First-principles data

r²SCAN run on tiemannite (mercury(II) selenide), temperature: 300, doping: 20 finished: n-type conductivity mass at 300 K and a doping level of 10²⁰ cm⁻³ = 0.23 mₑ, n-type Fermi surface complexity factor N_v*K* at 10²⁰ cm⁻³ and 300 K = 0.6, transport effective mass of holes for p = 10²⁰ cm⁻³ at 300 K = 0.69 mₑ, N_v*K* for holes (p = 10²⁰ cm⁻³, T = 300 K) = 1.6, best-axis power factor S²σ at optimal hole doping at 300 K for a relaxation time of 10 fs = 5.8 μW/(cm K²)
r²SCAN run on CaAuBi (space group P63mc) finished: n-type conductivity mass at 300 K and a doping level of 10²⁰ cm⁻³ = 0.21 mₑ, transport effective mass of holes for p = 10²⁰ cm⁻³ at 300 K = 0.19 mₑ, two-signed thermopower at 300 K = 0 μV/K, n-type Fermi surface complexity factor N_v*K* at 10²⁰ cm⁻³ and 300 K = 7.8, N_v*K* for holes (p = 10²⁰ cm⁻³, T = 300 K) = 3.4